DFT results

When F in place of one Si atom in the top plane of the Si-terminated tetragonal WSi2(112) surface (F relaxes off the site) is calculated with r2SCAN+rVV10 on rescaled rev-vdW-DF2 geometries (remark: the same calculation in rev-vdW-DF2 missed its lab check on pure metals), the substitution energy (F taken from gaseous HF minus ½ H2, Si returned to solid Si) is -0.33 eV and the segregation energy (from the like site 4.4 Å deep, negative if this site is favored) is -3.81 eV.

We ran r2SCAN+rVV10 on rescaled rev-vdW-DF2 geometries on Br_Si in TaSi₂(101̄2) (Si-terminated, top-plane site) (Br moves off-site on relaxation) (remark: the same calculation in rev-vdW-DF2 missed its lab check on pure metals) and found that its substitution energy (Br taken from gaseous HBr minus ½ H2, Si returned to solid Si) is -1.00 eV and its segregation energy (from the like site 4.2 Å deep, negative if this site is favored) is -4.65 eV.

When Ta in place of one Mo atom 1.7 Å below the Si-terminated hexagonal MoSi2(10-11) surface is calculated with RPBE on rescaled rev-vdW-DF2 geometries (remark: the same calculation in rev-vdW-DF2 missed its lab check on pure metals), the substitution energy (Ta taken from solid Ta, Mo returned to solid Mo) is -0.03 eV and the segregation energy (from the like site 4.6 Å deep, negative if this site is favored) is -0.14 eV.

When the Si-terminated C54-TiSi₂(111) surface with one Si atom at 3.1 Å depth replaced by Ni (c > b > a cell setting) is calculated with r2SCAN+rVV10 on rescaled rev-vdW-DF2 geometries (remark: the same calculation in rev-vdW-DF2 missed its lab check on pure metals; the clean surface is partly reconstructed; run without spin, though it may be magnetic), the substitution energy (Ni taken from ferromagnetic solid Ni, Si returned to solid Si) is 0.41 eV and the segregation energy (from the like site 4.4 Å deep, negative if this site is favored) is -0.31 eV.

We ran BEEF-vdW on rescaled rev-vdW-DF2 geometries on Pd in place of one Sc atom 0.2 Å below the Al/Sc-terminated Al3Sc(111) surface (remark: the same calculation in rev-vdW-DF2 missed its lab check on pure metals) and found that its substitution energy (Pd taken from solid Pd, Sc returned to solid Sc) is 0.50 eV and its segregation energy (from the like site 4.9 Å deep, negative if this site is favored) is -0.74 eV.

We ran BEEF-vdW on rescaled rev-vdW-DF2 geometries on Ge in place of one Rh atom 4.5 Å below the stepped Rh(211) surface (remark: the same calculation in rev-vdW-DF2 missed its lab check on pure metals) and found that its substitution energy (Ge taken from solid Ge, Rh returned to solid Rh) is -0.61 eV.

We ran rev-vdW-DF2 on Sn in place of one Si atom in the top plane of the Si-terminated NbSi2(10-12) surface (remark: this method missed its lab check on pure metals) and found that its substitution energy (Sn taken from solid α-Sn, Si returned to solid Si) is -0.14 eV and its segregation energy (from the like site 4.1 Å deep, negative if this site is favored) is -1.59 eV.

When a single F_Ir defect on a site 4.6 Å under the stepped (211) surface of Ir is calculated with BEEF-vdW on rescaled rev-vdW-DF2 geometries (remark: the same calculation in rev-vdW-DF2 missed its lab check on pure metals), the substitution energy (F taken from gaseous HF minus ½ H2, Ir returned to solid Ir) is 4.34 eV.

We ran r2SCAN+rVV10 on rescaled rev-vdW-DF2 geometries on the B_Ni substitutional defect 4.4 Å beneath the Ni-terminated (100) surface of δ-Ni₂Si (c > a > b cell setting) (remark: the same calculation in rev-vdW-DF2 missed its lab check on pure metals; the clean slab may be magnetic) and found that its substitution energy (B taken from gaseous BH3 minus 3/2 H2, Ni returned to ferromagnetic solid Ni) is 1.70 eV.

When a single Ru_Mo defect on a site 4.0 Å under the stepped (321) surface of Mo is calculated with RPBE on rescaled rev-vdW-DF2 geometries (remark: the same calculation in rev-vdW-DF2 missed its lab check on pure metals), the substitution energy (Ru taken from solid Ru, Mo returned to solid Mo) is 0.51 eV.

When the Pt_Si defect 4.4 Å beneath the Co/Si-terminated (100) surface of CoSi is calculated with r2SCAN+rVV10 on rescaled rev-vdW-DF2 geometries (remark: the same calculation in rev-vdW-DF2 missed its lab check on pure metals; the slab may have a lower magnetic state; the clean slab may be magnetic), the substitution energy (Pt taken from solid Pt, Si returned to solid Si) is 2.41 eV.

We ran r2SCAN+rVV10 on rescaled rev-vdW-DF2 geometries on the RhAl(110) slab with one S atom substituted at the Al site 4.3 Å below its Al/Rh-terminated surface (remark: the same calculation in rev-vdW-DF2 missed its lab check on pure metals) and found that its substitution energy (S taken from gaseous H2S minus H2, Al returned to solid Al) is 4.34 eV.

We ran rev-vdW-DF2 on a single As_Sc defect 4.8 Å beneath the Sc-terminated ScSi(010) surface (axes c < a < b) (remark: this method missed its lab check on pure metals) and found that its substitution energy (As taken from gaseous AsH3 minus 3/2 H2, Sc returned to solid Sc) is 2.10 eV.

When Ag on Ti's site in amorphous Ti35Al15N50 (mean over sites) is calculated with RPBE on r2SCAN geometries (remark: not checked against measurements; a learned potential made the glass), the substitution energy (against bulk Ag and bulk Ti) is 3.37 eV.

We ran RPBE on rescaled rev-vdW-DF2 geometries on Ti_Al in Al₃Ta(110) (Al-terminated, top-plane site) (remark: the same calculation in rev-vdW-DF2 missed its lab check on pure metals) and found that its substitution energy (Ti taken from solid Ti, Al returned to solid Al) is 1.03 eV and its segregation energy (from the like site 5.3 Å deep, negative if this site is favored) is 0.46 eV.

When B in place of one Ni atom 3.8 Å below the Si-terminated NiSi2(111) surface is calculated with RPBE on rescaled rev-vdW-DF2 geometries (remark: the same calculation in rev-vdW-DF2 missed its lab check on pure metals), the substitution energy (B taken from gaseous BH3 minus 3/2 H2, Ni returned to ferromagnetic solid Ni) is 2.27 eV.

We ran r2SCAN on B at an Ta site in a-Ta₄N₅ (mean of the per-site values) (remark: not checked against measurements; a learned potential made the glass) and found that its substitution energy (against bulk B and bulk Ta) is 1.31 eV.

When a single Al_Si defect 5.3 Å beneath the Si-terminated ZrSi₂(021) surface (axes c < a < b) is calculated with r2SCAN+rVV10 on rescaled rev-vdW-DF2 geometries (remark: the same calculation in rev-vdW-DF2 missed its lab check on pure metals), the substitution energy (Al taken from solid Al, Si returned to solid Si) is 0.33 eV.

We ran BEEF-vdW on rescaled rev-vdW-DF2 geometries on a single I-for-Co substitution in the surface plane of CoSi₂(110) with mixed Co/Si termination (I moves off-site on relaxation) (remark: the same calculation in rev-vdW-DF2 missed its lab check on pure metals) and found that its substitution energy (I taken from gaseous HI minus ½ H2, Co returned to ferromagnetic solid Co) is 0.03 eV and its segregation energy (from the like site 3.8 Å deep, negative if this site is favored) is -5.07 eV.

When the NiSi(111) slab with one O atom substituted at the Ni site 0.3 Å below its Ni/Si-terminated surface (shortest axis b, longest axis c, oxygen relaxes out of the lattice site) is calculated with RPBE on rescaled rev-vdW-DF2 geometries (remark: the same calculation in rev-vdW-DF2 missed its lab check on pure metals), the substitution energy (O taken from gaseous H2O minus H2, Ni returned to ferromagnetic solid Ni) is 0.52 eV.

We ran BEEF-vdW on rescaled rev-vdW-DF2 geometries on Cu in place of one Ru atom 4.2 Å below the Ru/Si-terminated CsCl-type RuSi(110) surface (remark: the same calculation in rev-vdW-DF2 missed its lab check on pure metals) and found that its substitution energy (Cu taken from solid Cu, Ru returned to solid Ru) is 2.27 eV.

We ran RPBE on rescaled rev-vdW-DF2 geometries on Sb in place of one Cu atom 2.1 Å below the Cu(111) surface (remark: the same calculation in rev-vdW-DF2 missed its lab check on pure metals) and found that its substitution energy (Sb taken from gaseous SbH3 minus 3/2 H2, Cu returned to solid Cu) is -0.35 eV and its segregation energy (from the like site 4.1 Å deep, negative if this site is favored) is 0.03 eV.

We ran r2SCAN+rVV10 on rescaled rev-vdW-DF2 geometries on a substitutional W impurity at a lattice site 4.7 Å beneath the (111) surface of Al (remark: the same calculation in rev-vdW-DF2 missed its lab check on pure metals) and found that its substitution energy (W taken from solid W, Al returned to solid Al) is -0.47 eV.

We ran r2SCAN+rVV10 on rescaled rev-vdW-DF2 geometries on the O_Ru defect 4.2 Å beneath the Al/Ru-terminated (110) surface of RuAl (O moves off-site on relaxation) (remark: the same calculation in rev-vdW-DF2 missed its lab check on pure metals; the slab may have a lower magnetic state) and found that its substitution energy (O taken from gaseous H2O minus H2, Ru returned to solid Ru) is 2.64 eV.

When one iodine atom incorporated on the molybdenum sublattice of Mo₃Si at 1.5 Å below the silicon-terminated (110) face (I moves off-site on relaxation) is calculated with BEEF-vdW on rescaled rev-vdW-DF2 geometries (remark: the same calculation in rev-vdW-DF2 missed its lab check on pure metals; metastable, as the impurity lies lower away from the site), the substitution energy (I taken from gaseous HI minus ½ H2, Mo returned to solid Mo) is 1.91 eV and the segregation energy (from the like site 4.1 Å deep, negative if this site is favored) is -3.40 eV.

We ran RPBE on rescaled rev-vdW-DF2 geometries on Cu in place of one Si atom 5.1 Å below the Si-terminated PtSi(011) surface (axes b < a < c) (remark: the same calculation in rev-vdW-DF2 missed its lab check on pure metals) and found that its substitution energy (Cu taken from solid Cu, Si returned to solid Si) is 0.52 eV.

We ran RPBE on rescaled rev-vdW-DF2 geometries on a substitutional Cu impurity at a lattice site 3.0 Å beneath the (101̄0) surface of Ru (remark: the same calculation in rev-vdW-DF2 missed its lab check on pure metals) and found that its substitution energy (Cu taken from solid Cu, Ru returned to solid Ru) is 0.92 eV and its segregation energy (from the like site 4.6 Å deep, negative if this site is favored) is 0.13 eV.

When the NiAl(110) slab with one Mg atom substituted at the Al site 2.1 Å below its Al/Ni-terminated surface is calculated with r2SCAN+rVV10 on rescaled rev-vdW-DF2 geometries (remark: the same calculation in rev-vdW-DF2 missed its lab check on pure metals), the substitution energy (Mg taken from solid Mg, Al returned to solid Al) is 1.18 eV and the segregation energy (from the like site 4.2 Å deep, negative if this site is favored) is 0.13 eV.

We ran rev-vdW-DF2 on the Sn_Ir defect 2.3 Å beneath the Al/Ir-terminated (110) surface of IrAl (remark: this method missed its lab check on pure metals) and found that its substitution energy (Sn taken from solid α-Sn, Ir returned to solid Ir) is 2.80 eV and its segregation energy (from the like site 4.4 Å deep, negative if this site is favored) is -1.18 eV.

We ran r2SCAN on Re at an Ta site in a-TaN (mean of the per-site values) (remark: not checked against measurements; a learned potential made the glass) and found that its substitution energy (against bulk Re and bulk Ta) is 2.44 eV.